First-principles data

Within r2SCAN meta-GGA, Mn3Al2Si4 [Cmcm] is found to have a density of 4.74 g/cm³, an E_compound − E_competing phases of 27 meV per atom, an atomization energy per atom of 4.21 eV/atom and a density of states at the Fermi energy of 0.24 per eV per atom.
ZnCu₃S₃Cl [R3m] was studied in r2SCAN meta-GGA, where its density equals 4.34 g/cm³, its E_compound − E_competing phases equals 49 meV per atom, its atomization energy per atom equals 3.44 eV/atom and its density of states at the Fermi energy equals 0.71 per eV per atom.
ErCaSe₂ [P4/mmm] was studied in r2SCAN meta-GGA, where its density equals 6.31 g/cm³ and its density of states at the Fermi energy equals 0.286 per eV per atom.
Within r2SCAN meta-GGA, olivine-type Al₂BeO₄ is found to have a density of 3.71 g/cm³, an E_compound − E_competing phases of -16 meV per atom and an atomization energy per atom of 6.42 eV/atom. When it is measured, the density is 3.7 g/cm³ (chrysoberyl, mineral specific gravity).
Ag₄Lu [I4/m] was studied in r2SCAN meta-GGA, where its density equals 10.82 g/cm³, its E_compound − E_competing phases equals -15 meV per atom, its atomization energy per atom equals 3.36 eV/atom and its density of states at the Fermi energy equals 0.32 per eV per atom.
Within r2SCAN+D4, Li₂S [P6₃/mmc] is found to have a density of 1.65 g/cm³ and an E_compound − E_competing phases of 186 meV per atom. In experiments on Li2S (Fm-3m), the density is 1.64 g/cm³.
ordered Mg₀.₅Zn₀.₅Br₂ [I4₁cd] was studied in r2SCAN meta-GGA, where its density equals 3.47 g/cm³, its E_compound − E_competing phases equals 45 meV per atom and its atomization energy per atom equals 2.75 eV/atom.
Within r2SCAN meta-GGA, Cd₅Mg₃SbN [P4mm] is found to have a density of 6.68 g/cm³, an E_compound − E_competing phases of 37 meV per atom, an atomization energy per atom of 2.12 eV/atom and a density of states at the Fermi energy of 0.19 per eV per atom.
Within r2SCAN meta-GGA, Mg2IrTcO6 [P21/c] is found to have a density of 7.08 g/cm³, an atomization energy per atom of 5.28 eV/atom and a density of states at the Fermi energy of 0.199 per eV per atom.
MgV2O4 [I41/a] was studied in r2SCAN+U, where its density equals 4.22 g/cm³ and its E_compound − E_competing phases equals -32 meV per atom. Measurements on MgV2O4 (magnesiocoulsonite, spinel, Fd-3m) find a density of 4.31 g/cm³ (natural mineral).
YCl₂ [P6₃/mmc] was studied in DFT (PBEsol), where its density equals 3.36 g/cm³, its E_compound − E_competing phases equals 51 meV per atom and its density of states at the Fermi energy equals 0.36 per eV per atom.
Within r2SCAN+U, MgAl2GeO6 [R3] is found to have a density of 4.55 g/cm³.